wurtzite GaN (No. 186), N vacancy, direction-averaged, q = +3, n_def = 1e20 cm⁻³, carrier-phonon scattering not included; HSE06 (partly with r2SCAN force constants) + T-matrix and Boltzmann transport (remark: the same calculation in r2SCAN missed its lab check on dopants that give free carriers; the defect's scattering is probably a little low; a lower structure may have been missed; this charge state may not be the stable one); suppression of the phonon thermal conductivity at 300 K 60 %; Δ(1/κ) at 300 K 6.2 m K/kW
tetragonal SrAuSi3 (No. 107), r2SCAN lattice parameters and atomic positions; r2SCAN with spin–orbit coupling + Boltzmann transport with a constant mean free path (remark: the same calculation in r2SCAN missed its lab check; so anisotropic that a polycrystal's value can lie far from the mean); ordinary Hall coefficient for B ∥ a and ωcτ ≪ 1 at 295 K (RH < 0 for electrons) 7.62 ×10⁻¹⁰ m³/C; ordinary weak-field Hall coefficient at 295 K with the field along the c axis (negative for electron-like carriers) 6.68 ×10⁻¹⁰ m³/C; low-field ordinary Hall constant at 295 K, averaged over field directions (positive if hole-like) 7.30 ×10⁻¹⁰ m³/C
pair of neutral Ge and Ba atoms in vacuum, most stable electronic state found within the spin-unrestricted approach; scalar-relativistic ωB97M-V (remark: unlike r2SCAN's); net number of unpaired electrons at 0.45 Å 2; net number of unpaired electrons at 2.4 Å 0.00
the reaction Al(CH3)I2* → Al(CH3)I* + I* on Mo(321); r2SCAN+rVV10//rev-vdW-DF2 (remark: the same calculation in rev-vdW-DF2 missed its lab check; no saddle, as the path falls straight to the products; a reactant or product has no intact minimum); maximum energy along the proposed reaction path, relative to the gas-phase reactant -3.42 eV
Al substituting for Hf paired with an O vacancy at the 180° domain wall on (100) in polar orthorhombic (Pca2₁) Hf0.5Zr0.5O2, tetragonal pattern maintained, in-register polar layers, cation planes alternating along the c axis, defect charge +1, sites (0, 0, 0) and (0.25, -0.25, 0.25) in nonpolar parent coordinates, O site with CN = 3, DW area per defect 51 Å²; PBEsol on r2SCAN+rVV10 geometries (remark: not checked against measurements; the defect partly reverses its neighbours; the defect changes its form as the wall passes; uncorrected for its images' field, which can attract the wall); absolute domain-to-domain energy difference of the defect 0.369 eV
5-layer WS2 with AbA CaC AcA CaC AbA stacking, sites labeled bottom to top, uppercase for anions and lowercase for cations; r2SCAN+rVV10 (remark: not checked against measurements); vacuum-aligned VBM at Γ (upper-side vacuum) -5.378 eV; VBM weight on layer 1 from the bottom 7 %; VBM weight on layer 2 from the bottom 26 %; VBM weight on layer 3 from the bottom 34 %; VBM weight on layer 4 from the bottom 26 %; VBM weight on layer 5 from the bottom 7 %
Si-I, vanadium interstitial defect, charge 0, spin 5/2, about Td symmetry, nucleus: Si with 4 Si at 2.35 to 2.36 Å, 4.51 Å from the atom with the most spin, mean of 12 alike; DFT-HSE06 (remark: the ground state is unsure; the isotropic part lacks core polarization); smallest-magnitude principal value of the ²⁹Si hyperfine tensor -4.09 MHz; ²⁹Si A-tensor principal component of second-largest magnitude -4.09 MHz; ²⁹Si HF tensor principal value Aii (largest in magnitude) -4.31 MHz
an O vacancy in amorphous Ga2O3, 180-atom sample no. 5; DD-PBE0 (remark: a learned potential made the glass; not checked against measurements; corrected for the glass's own relaxation); depth of the thermodynamic transition level ε(+2/0) below the CBM, using the most stable site for each charge 0.72 eV
vapor-phase ligand metathesis of HfCl4 with SiH(CH3)3 giving HfHCl3 and SiCl(CH3)3; CCSD(T)//ωB97X-D3(BJ) (remark: not checked against measurements); molar reaction enthalpy ΔrH at T = 298 K 87.7 kJ mol⁻¹
breaking of the Ge-Te bond in a cluster model of GeTe, GeH2(OH)-TeGeH3, on reaction with HBr in the aqueous phase, explicit solvation by 3 extra waters, 1 molar etchant in preassociated form, direct channel, not via an adduct; LC-ωPBE-D3(BJ)/SMD//B3LYP-D4 (remark: this method missed its lab check; the vibrations don't confirm a saddle); ΔG‡ relative to separated reactants (Ge-Br forming, Ge-Te breaking, 25 °C) 62.2 kJ mol⁻¹
amorphous Si3N4 functionalized with NH2 (4.3/nm²) and NH (4.3/nm²), etch step (*N)SiF3 + HF(g) + NH3(g) → *NH + NH3(g) + SiF4(g) (HF breaking the last Si-N back bond, with NH3 as the proton's relay; once the site has reacted with 2 HF; the site also has a dative bond to *NH2), Si site with initial bond lengths Si–F 1.61, 1.61 and 1.63 Å, Si–N 1.73 and 2.15 Å, cleavage of the 1.73 Å bond, 1.16 nm² surface cell; RPBE//r2SCAN+rVV10 (remark: not checked against measurements; its edge-sharing tetrahedra may be unusually reactive; one patch of a glass that a learned potential made; one site of one small amorphous model; the by-product is still bonded; the surface is metastable, as it has a lower form); ΔE_rxn from isolated reactants to adsorbed products (before desorption) -1.07 eV; combined desorption energy of the two volatile products -0.02 eV
nitrogen incorporated in place of oxygen in an amorphous Ga-Zn-O network (Ga-to-Zn ratio of 1 to 2), on a fourfold-coordinated O site with Zn neighbors at 1.90, 1.92, 1.95 and 2.04 Å in the defect-free host; DFT-HSE06 (remark: a learned potential made the glass; not checked against measurements, and a related check on crystals missed; the RPA puts such levels lower in energy; one site in one model); (1+/1-) thermodynamic transition level below the conduction band edge 1.37 eV
aqueous-phase reaction between H2O and GeF3(SnH3) forming GeF3(OH) and SnH4, non-ionized species at 1 mol·L⁻¹ in pure water, solvent not modeled explicitly; PBE0-D3(BJ)/SMD//B3LYP-D4 (remark: checked against only a few measurements); Gibbs free energy of reaction at 25 °C 55.5 kJ mol⁻¹
zinc blende Al0.75Sc0.25N with Ca on 18.8% of the cation sites and compensating vacancies on 6.25% of the N sites, stress-free, one quasi-random Al27Sc12Ca9N45 cell; DFT-r2SCAN (remark: not checked against measurements); energy relative to the wurtzite phase 97.5 meV per formula unit
AlCl3 on unpassivated, bare Ag(111), molecular adsorbate, areal density 0.87 nm⁻²; vdW-DF2 (remark: the same calculation in r2SCAN+rVV10 missed its lab check; counts from the monomer, though the vapour can be largely dimers); adsorption energy, defined as E(adsorbate/surface) − E(surface) − E(free adsorbate) -0.63 eV
amorphous In-Ga-Zn oxide (In:Ga:Zn = 4:2:3), O atom (bonded to 3 In and 1 Zn; 2.90 Å from the defect) at interstitial H (charge -1; as H on metal; nearest metals Zn at 1.7 Å, Zn at 1.8 Å, In at 2.4 Å, In at 3.2 Å and Ga at 3.2 Å); LAK on r2SCAN geometries (remark: such values missed their lab check; a learned potential made the glass; usually not the lowest form at this charge; includes a lasting rearrangement of the glass); ¹⁷O quadrupolar coupling constant C_Q -1.32 MHz